DFT results

| Formula | Case | Functional | Remark | Reaction barrier with respect to the adsorbed initial state [eV] | TS energy relative to isolated reactants [eV] | Back-reaction barrier from the surface-bound products [eV] | Effective barrier with desorption included (largest climb from any state to a later one along the reaction path) [eV] |
|---|---|---|---|---|---|---|---|
| α-cristobalite SiO2(101) with 4.9 single silanols per nm² | reaction Al-O-H* + Zr(NMe2)4 → Al-O-Zr(NMe2)3* + HNMe2 (next cycle's ligand exchange; following O-H* + AlMe3 → O-AlMe2* + CH4 and then O-AlMe2* + H2O → O-AlMe(OH)* + CH4 and then O-AlMe(OH)* + H2O → O-Al(OH)2* + CH4; the grafted Al is bonded to one O and one OH of the surface), 1.63 nm² cell | HSE06-D3(BJ)//r2SCAN+rVV10 | r2SCAN+rVV10 missed its lab check on barriers; a lower path may exist; other bonds change too; the starting surface has a lower form | 0.59 | -1.71 | 1.30 | 1.77 |